At the r2SCAN+U+rVV10 level, MnTeF2 (R-3m, rhombohedral) shows a solar energy absorption of an opaque layer of 42 %, a T_lum (film thickness 10 nm) of 63 %, a hyperbolic spectral bandwidth Δ(ħω) of 2.13 eV and an interband ε2 averaged over 800–2500 nm of 0.00. At the r2SCAN+rVV10 level, CsUSe2 (R-3m) shows a solar energy absorption of an opaque layer of 82 %, a T_lum (film thickness 10 nm) of 90 %, a hyperbolic spectral bandwidth Δ(ħω) of 0.00 eV and an interband ε2 averaged over 800–2500 nm of 4.0. At the r2SCAN+rVV10 level, ZrCuKTe2Se (Cmcm, orthorhombic) shows a solar energy absorption of an opaque layer of 66 %, a T_lum (film thickness 10 nm) of 35 %, a hyperbolic spectral bandwidth Δ(ħω) of 0.00 eV and an interband ε2 averaged over 800–2500 nm of 5.3. At the r2SCAN level, NiPaAs (P-6m2, hexagonal) shows a solar energy absorption of an opaque layer of 48 %, a T_lum (film thickness 10 nm) of 20 %, a hyperbolic spectral bandwidth Δ(ħω) of 0.00 eV and an interband ε2 averaged over 800–2500 nm of 35. According to r2SCAN+rVV10, Ba2CaTe2 (P4/mbm) has a solar energy absorption of an opaque layer of 72 %, a T_lum (film thickness 10 nm) of 71 %, a hyperbolic spectral bandwidth Δ(ħω) of 0.00 eV and an interband ε2 averaged over 800–2500 nm of 9.3. According to r2SCAN+rVV10, antiperovskite SnSr3O has a solar energy absorption of an opaque layer of 65 %, a T_lum (film thickness 10 nm) of 43 % and an interband ε2 averaged over 800–2500 nm of 7.1. According to r2SCAN, Tl2Cu2SeS3 (C2) has a solar energy absorption of an opaque layer of 65 %, a T_lum (film thickness 10 nm) of 52 %, a hyperbolic spectral bandwidth Δ(ħω) of 0.00 eV and an interband ε2 averaged over 800–2500 nm of 12. According to r2SCAN, SnAlSc4N (Cmcm, orthorhombic) has a solar energy absorption of an opaque layer of 50 %, a T_lum (film thickness 10 nm) of 31 %, a hyperbolic spectral bandwidth Δ(ħω) of 0.00 eV and an interband ε2 averaged over 800–2500 nm of 26.